DFT results

Compound & Space group & System & Method & Remark & Result \\
\hline
AlN & P6₃mc, #186 & ordered alloy with gallium at a site fraction x = 1/4 on the aluminum sublattice, wurtzite phase, neutral Al₃GaN₄ cell with P3m1 symmetry, Ga ordered in complete (0001) layers, under uniaxial tensile stress along [0001] & HSE06 on r2SCAN geometries & not checked against measurements; earlier instabilities weren't tested & ideal tensile strength (ITS) estimate at the critical strain from r2SCAN 40.6 GPa \\
Si & Fd3̄m, #227 & ordered alloy with lead at a site fraction x = 1/16 on the silicon sublattice, electrically neutral F4̄3m cell of Si₁₅Pb, tensile test along [111], fully relaxed apart from the imposed strain & DFT-r2SCAN & not checked against measurements; earlier instabilities weren't tested & ideal tensile strength (first maximum of the true stress) 17.9 GPa; critical engineering strain εc at peak tensile stress 16.5 %; ideal tensile strength change (σ_alloy − σ_host)/σ_host -16.2 % \\